Simulation summary

Compound  Space group  System  Method  Result
AlB2-type TiB2  P6/mmm  Ge_Ti defect, 1 in 8  HSE06  DOS within ~0.4 eV of EF 0.177 states/eV per atom
NbCoNiAl  F-43m  -  TM  DOS within ~0.4 eV of EF 0.766 states/eV per atom; spin polarization P close to the Fermi level -37.94 %; largest on-site spin moment 0.966 μB